Simulation summary

C15 CaNi2
functional: PBEsol, Reuss's bound at 300 K
PBEsol-calculated K_Reuss at room temperature: 99.4 GPa

double perovskite La2NiTiO6
functional: PBEsol, Reuss's bound at 300 K
PBEsol-calculated K_Reuss at room temperature: 160.4 GPa

Ba2NiUO6 [Fm-3m]
functional: PBEsol, Reuss's bound at 300 K
PBEsol-calculated K_Reuss at room temperature: 121.7 GPa

Pm3Er [P63/mmc]
functional: PBEsol, Reuss's bound at 300 K
PBEsol-calculated K_Reuss at room temperature: 37.6 GPa

quaternary Heusler MnCoNiSn
functional: PBEsol, Reuss's bound at 300 K
PBEsol-calculated K_Reuss at room temperature: 161.4 GPa